Calculated properties

MnAl₂Sb₂(PO₄)₆ (No. 148)
functional: r²SCAN+U
bulk modulus: 90 GPa

Ca₃ScTa₃N₈ (No. 166)
functional: r²SCAN
calculated band gap: 0.1 eV

RbNaMgP₂O₇ (No. 33)
functional: r²SCAN
electron density of states mass: 0.54 m_e
effective density of conduction states at 300 K: 1e+19 per cm³
distance to the next conduction band: 0.54 eV
hole mass: 4.0 m_e
hole density of states mass: 8.3 m_e
effective density of valence states at 300 K: 6e+20 per cm³

LaY₅Al₃ (No. 189)
functional: r²SCAN
field gradient Vzz (La): 10.0 ×10²¹ V/m²
field gradient's asymmetry (La): 0.00
quadrupole coupling size (La): 50.0 MHz
highest NQR line (La): 10.7 MHz

Sr₃CoTaO₇ (No. 41)
functional: r²SCAN+U
electron density of states mass: 1.3 m_e
effective density of conduction states at 300 K: 3.7e+19 per cm³
distance to the next conduction band of its spin: 0.11 eV
hole mass: 0.93 m_e
hole density of states mass: 2.4 m_e
effective density of valence states at 300 K: 9.2e+19 per cm³

Ca₂RhSn₆ (No. 38)
functional: r²SCAN
electrons per atom (filled shells, Rh 4d): 8.6
band centre from the Fermi level (filled shells, Rh 4d): -2.39 eV
electrons per atom (filled shells, Sn 5s): 1.5
band centre from the Fermi level (filled shells, Sn 5s): -7.20 eV
electrons per atom (filled shells, Sn 5p): 2.8
band centre from the Fermi level (filled shells, Sn 5p): -2.59 eV

Cu₂NiS₃ (No. 44)
functional: HSE06
calculated band gap: 0.0 eV

ZrCr3 (R-3m)
functional: r²SCAN
magnetisation: 0.46 T
spin polarisation at Fermi level: -49 %